Computed values

## Ca2ZrSnO6 (Pm, No. 6)
GGA-PBEsol results
mean distance from the Ca site to its first shell of neighbours: 2.387 Å